brookite O2Ti, Sb_Ti center, site fraction 1/16 / DFT-PBE (remark: doubtful) / energy of substitution 6.1 eV
cubic CGe7 (P-43m) / DFT-PBEsol / N(E) within ~0.4 eV of E_F 0.117 states/eV per atom
tetragonal BiBr4O4Sb3 (I4mm) / PBE+D3(BJ) / average ε_∞ 7.178 / mean long-wavelength refractive index 2.679
HfZr2Se6 (R-3) / HSE06@PBE / computed direct gap E_g,dir 1.968 eV
D019 GaTi3 (P63/mmc), (0001)-oriented surface, film thickness 6.9 Å / DFT-PBEsol / γ_surf 2.2 J m-2
GeSiN2O (Cc), neutral Si-on-Ge antisite, 30-atom cell, from the pure elements / DFT (LDA) / defect formation energy -2.8 eV
monoclinic ordered Ga0.4Al0.6P (Cm), Zn_Ga center, site fraction 1/6 / PBEsol+D3(BJ) (remark: doubtful: it includes the strain energy of another functional's geometry) / energy of substitution 1.1 eV
rhombohedral Bi2GeSe2Te2 (R-3m), (10-11)-oriented surface, film thickness 10.7 Å / DFT-PBEsol / γ_surf 0.3 J m-2
AlAs2B, (11-20) film, t_film ≈ 9 Å, surface ∥ parent {110}_cubic, outermost As → Sb / DFT-PBE / computed direct gap E_g,dir 0.787 eV
IrO2 (P42/mnm), (100) surface, 9.0 Å film / DFT-PBEsol / mean nearest-neighbor separation 1.946 Å / z_max − z_min of the slab's atomic positions 8.675 Å / separation of the closest pair of atoms 1.934 Å
hexagonal S2W (P63/mmc), sheet, 2L / PBE+D3(BJ) / cleavage energy E_cl 0.6 J m-2
YAgMg (P31m), neutral Mg-on-Ag antisite, 27-atom cell, from the pure elements / MACE-MPA-0 (machine-learned potential) / defect formation energy 0.2 eV
Ga3Al2As4Sb (Imm2), (010) surface, 6.2 Å film / DFT (r2SCAN) / electron affinity (EA) 4.8 eV
WGeSi (I4mm), (110) surface, 6.9 Å film / PET-OMat-S (machine-learned potential) / γ_surf 1.7 J m-2
hexagonal NbS4W (P-6m2), Li_i^× center, 24-atom supercell, referenced to the pure elements / PBE+D3(BJ) / defect formation energy -2.1 eV
alpha-N4Si3 (P31c), S_N center (site 2 of 4), site fraction 1/16 / SCAN (remark: doubtful: it includes the strain energy of another functional's geometry) / energy of substitution 6.7 eV
β-GaAlO3 (C2/m) / DFT-PBE / cell volume per atom 10 Å3/atom
CuSe2 (Pnnm), (001) surface, 9.5 Å film / DFT-PBEsol (remark: doubtful: it includes the strain energy of another functional's geometry) / γ_surf 0.5 J m-2
Mg4TeSe3 (P-43m), Sb substituting for Se, 1 in 12 / TPSS (remark: doubtful: it includes the strain energy of another functional's geometry) / energy of substitution 3.3 eV
rutile O2W (P42/mnm), (001)-oriented surface, film thickness 9.3 Å / DFT (LDA) / computed electronic band gap 0.0 eV
rutile O2V, (100)-oriented surface, film thickness 4.5 Å / DFT-PBEsol / γ_surf 0.8 J m-2
rhombohedral N2SiZn (R-3m), Si_Zn^× center, 28-atom supercell, referenced to the pure elements / PET-OMat-S (machine-learned potential) / defect formation energy 1.8 eV
Mg3ZnO4 (R-3m), (11-20) surface, 7.6 Å film / r2SCAN+D4 (remark: doubtful: it includes the strain energy of another functional's geometry) / γ_surf 2.4 J m-2
rhombohedral PS3Ti (R-3), sheet, 2L / DFT (LDA) (remark: doubtful) / work function Φ 4.4 eV